Calculations on ordered ZrTa₀.₅Nb₀.₅O₄F (space group #3) ((001) biaxial strain, ε = +2.25%) with OFR2 yield a strain energy of 12.43 meV atom⁻¹ and an average in-plane stress (tensile positive) of 6.588 GPa.

Calculations on Au₂CuSn (space group #160) ((101̄0) biaxial strain, ε = -1%) with PBEsol (remark: doubtful) yield a strain energy of 1.189 meV atom⁻¹.

With MACE-MPA-0+D3(BJ) (machine-learned potential), we obtain for t-selenium (uniaxially strained by +1.5% along [11̄00]) a strain energy of 0.256 meV atom⁻¹ and a uniaxial stress (+ tensile, − compressive) of 0.193 GPa.

Calculations on zinc silicate-III (under biaxial strain of +1% in the (010) plane, other dimensions fixed) with r2SCAN yield a strain energy of 1.490 meV atom⁻¹ and an average in-plane stress (tensile positive) of 1.917 GPa.

Calculations on AgCNS (space group #58) ((001) biaxial strain, ε = -0.75%) with r2SCAN+D3(BJ)+SOC yield a strain energy of 0.279 meV atom⁻¹ and an average in-plane stress (tensile positive) of -0.220 GPa.

Calculations on zinc-blende boron phosphide (space group #216) (uniaxially strained by -3.6% along [001]) with r2SCAN yield a strain energy of 16.21 meV atom⁻¹ and a uniaxial stress (+ tensile, − compressive) of -12.12 GPa.

Calculations on Hf₂TiS₆ (space group #164) ((0001) biaxial strain, ε = +2%) with rVV10 yield a strain energy of 8.325 meV atom⁻¹ and an average in-plane stress (tensile positive) of 2.973 GPa.

Calculations on Ru₃RhSn₈ (space group #89) ((100) biaxial strain, ε = +2%) with MACE-MPA-0 (machine-learned potential) yield a strain energy of 10.20 meV atom⁻¹ and an average in-plane stress (tensile positive) of 3.976 GPa.

Calculations on ordered CuIn₀.₅Ga₀.₅SeTe (space group #5) ((001) biaxial strain, ε = +3%) with r2SCAN yield a strain energy of 15.02 meV atom⁻¹ and an average in-plane stress (tensile positive) of 2.997 GPa.

Calculations on RbMgBi (space group P4/nmm) (-2.25% biaxial strain in the (110) plane, other dimensions held) with mBEEF yield a strain energy of 6.157 meV atom⁻¹ and an average in-plane stress (tensile positive) of -1.229 GPa.

With PBEsol, we obtain for indium monosulfide (space group #58) (under biaxial strain of +1% in the (001) plane, other dimensions fixed) a strain energy of 1.450 meV atom⁻¹ and an average in-plane stress (tensile positive) of 0.974 GPa.

With GFN1-xTB (tight binding), we obtain for ordered GaP₀.₂₅As₀.₅Sb₀.₂₅ (space group #82) (uniaxially strained by -2% along [110]) a strain energy of 2.603 meV atom⁻¹ and a uniaxial stress (+ tensile, − compressive) of -1.723 GPa.

With PET-OMAD-S (machine-learned potential), we obtain for MoPt2-type WPt₂ (uniaxially strained by -2.25% along [100]) a strain energy of 9.262 meV atom⁻¹ and a uniaxial stress (+ tensile, − compressive) of -9.335 GPa.

Calculations on ordered Mg₀.₇₅Zn₀.₂₅O (space group #123) (uniaxially strained by -3% along [100]) with PBEsol yield a strain energy of 8.352 meV atom⁻¹ and a uniaxial stress (+ tensile, − compressive) of -9.222 GPa.

Calculations on Pd₄Se (space group #114) (under biaxial strain of -3% in the (001) plane, other dimensions fixed) with PET-OMat-S (machine-learned potential) yield a strain energy of 29.63 meV atom⁻¹ and an average in-plane stress (tensile positive) of -10.69 GPa.

With optPBE-vdW, we obtain for In2GaTe2Se (space group P-3m1) (+1.5% biaxial strain in the (11-20) plane) a strain energy of 2.110 meV atom⁻¹ and an average in-plane stress (tensile positive) of 0.921 GPa.

Calculations on ordered In₀.₅Ga₀.₅N (space group #166) ((101̄0) biaxial strain, ε = +0.8%) with GFN1-xTB (tight binding) yield a strain energy of 1.025 meV atom⁻¹ and an average in-plane stress (tensile positive) of 1.631 GPa.

Calculations on ordered MoSSe₀.₅Te₀.₅ (space group #8) ((100) biaxial strain, ε = -1%) with rVV10 yield a strain energy of 2.653 meV atom⁻¹ and an average in-plane stress (tensile positive) of -2.055 GPa.

Calculations on thortveitite (scandium disilicate) (uniaxially strained by -0.5% along [001]) with PBEsol yield a strain energy of 0.149 meV atom⁻¹ and a uniaxial stress (+ tensile, − compressive) of -0.830 GPa.

Calculations on 8H-zinc sulfide (space group #186) ((101̄0) biaxial strain, ε = -2.4%) with r2SCAN yield a strain energy of 10.11 meV atom⁻¹ and an average in-plane stress (tensile positive) of -3.493 GPa.

Calculations on diamond (carbon) (uniaxially strained by -1% along [110]) with AM05 yield a strain energy of 2.180 meV atom⁻¹ and a uniaxial stress (+ tensile, − compressive) of -12.06 GPa.

With PET-OMat-S (machine-learned potential), we obtain for CuAu-ordered Ga₀.₅Al₀.₅As (under biaxial strain of -2.25% in the (100) plane, other dimensions fixed) a strain energy of 12.12 meV atom⁻¹ and an average in-plane stress (tensile positive) of -3.827 GPa.

Calculations on CaPd₂Sn (space group #166) (uniaxially strained by +1.5% along [11̄00]) with PET-OMat-S (machine-learned potential) yield a strain energy of 1.666 meV atom⁻¹ and a uniaxial stress (+ tensile, − compressive) of 1.605 GPa.

Calculations on germanium ditelluride (space group #43) (under biaxial strain of +3% in the (001) plane, other dimensions fixed) with r2SCAN yield a strain energy of 8.207 meV atom⁻¹ and an average in-plane stress (tensile positive) of 1.071 GPa.